First-principles data

Q: What does r2SCAN+rVV10 on rev-vdW-DF2 geometries give for an ordered monolayer of the phosphonic acid C2H7O3P (R-PO(OH)2 → RPO3H* + ½ H2, R = ethyl) on bare Co(0001) (3.17 molecules per nm², 1 per cell) (remark: not checked against measurements; uncertain by about 0.2 μB)?
A: The change in slab spin moment due to the molecular overlayer (ferromagnetic state) is 0.5 μB per molecule.

Q: What does rev-vdW-DF2 give for an ordered monolayer of the thiol C2H6S (R-SH → RS* + ½ H2, R = ethyl) on clean nickel (111) surface (Γ = 4.81 molecules nm⁻², 1/cell) (remark: not checked against measurements; uncertain by about 0.2 μB)?
A: The change in slab spin moment due to the molecular overlayer (ferromagnetic state) is -0.4 μB per molecule.